First-principles data

Crystal, Symmetry, Case, Functional, Remark, Result, measured
BiFeO3, P213, -, r2SCAN+U, -, ρ 7.83 g/cm3; energy above the convex hull of competing phases 132 meV atom⁻¹, "BiFeO3 (phase not stated): density 8.38 g/cm³ (ceramic, X-ray density, nominal composition, minor impurity phases present, X-ray diffraction)"
Rb2ThBr6, Fm-3m, -, r2SCAN+rVV10, -, cell volume per atom 36.7 A^3/atom, -
ScMoCl6, P2/m, -, r2SCAN+rVV10, -, net magnetization 0.00 Bohr magnetons per atom, -
ordered RbMg0.5Cd0.5Br3, P4/m, -, an optimally tuned hybrid with spin-orbit coupling, -, computed electronic band gap 4.85 eV, -
Sr2SbF, Pmmn, -, r2SCAN, -, cell volume per atom 30.1 A^3/atom, -
CoRhCl6, C2, -, r2SCAN+U, -, ρ 3.34 g/cm3; energy above the convex hull of competing phases 31 meV atom⁻¹; DOS(EF) 0.71 per eV per atom, -
NaMo2F7, Fm-3m, -, HSE06, -, cell volume per atom 13.5 A^3/atom, -
Eu2TiWO6, Fm-3m, -, r2SCAN, -, K0 199 GPa, -
NdCuGa, Pnma, -, PBE, -, cell volume per atom 20.5 A^3/atom, -
Li2SrCu2N2, I41/amd, -, the RPA on formation and cohesion (on PBEsol's orbitals), -, cohesive energy E_coh from ACFDT-RPA 3.31 eV per atom; ΔEf^RPA -0.38 eV per atom, -
Eu2Cr5O10, P-1, -, r2SCAN+U, -, computed electronic band gap 0.00 eV, -
Na2LiGaAs2, Cmce, -, r2SCAN, -, E_f -0.69 eV per atom, -
CsUS3, P63/mmc, -, r2SCAN+rVV10, -, cell volume per atom 31.9 A^3/atom, -
Na3Nb3O6(BO3)2, Cm, -, r2SCAN, -, E_f -2.69 eV per atom, -
Pd5PbTe2, I4/mmm, -, r2SCAN, -, cell volume per atom 20.9 A^3/atom, -
La3PbN, Pm-3m, -, PBE, -, cell volume per atom 27.1 A^3/atom, -
MgBe4CN2, R-3m, -, PBE, -, cell volume per atom 7.4 A^3/atom, -
AgAsTeO6, R3, -, HSE06, -, computed Eg^dir 2.55 eV, -
KSbKr2F6, Fm-3m, -, r2SCAN, -, E_f -2.21 eV per atom, -
KScTa2O7, I-4m2, -, HSE06, -, cell volume per atom 12.9 A^3/atom, -
SrNdCrO4, I4mm, -, r2SCAN+U, 4f levels left out, computed electronic band gap 2.65 eV, -
orthorhombic SnS, Pnma, -, DD-RSH-CAM with spin-orbit coupling, -, computed energy by which the lowest direct gap exceeds the band gap with the DD-RSH-CAM functional 0.30 eV, -
LiNi3, P63/mmc, -, r2SCAN, -, cell volume per atom 10.6 A^3/atom, -
AgInF4, I41/a, -, r2SCAN, -, net magnetization 0.00 Bohr magnetons per atom, -
Cs2MgGe4, F-43m, -, HISS, -, computed electronic band gap at the HISS level 1.88 eV; computed Eg^dir − Eg (HISS) 0.05 eV, -
BC2N, Pm, orbitals: B C N, r2SCAN+rVV10, -, computed difference between the minimum direct gap and the fundamental band gap of the freestanding monolayer 0.00 eV; isolated-layer ionization energy IE (work function if metallic) 4.97 eV; ΔE_vac across an isolated layer 0.00 eV; computed band gap increase from bulk to freestanding monolayer 0.87 eV; total magnetic moment per area of an isolated single layer 0 μB per nm², -
LaAgAs2, P4/nmm, -, r2SCAN+rVV10, -, E_f -0.95 eV per atom, -
Rb2AgVO4, Fddd, -, PBE, -, cell volume per atom 21.7 A^3/atom, -
Sc2Zr3N6, C2/m, -, r2SCAN, -, cell volume per atom 12.8 A^3/atom, -
KSmF4, Pnma, -, r2SCAN0, 4f levels left out, computed Eg^dir 10.91 eV, -
Cu2MgO4, C2/m, -, r2SCAN+rVV10, -, computed electronic band gap 0.92 eV, -
YTi3N5, Cm, -, HSE06, -, computed Eg^dir 2.73 eV, -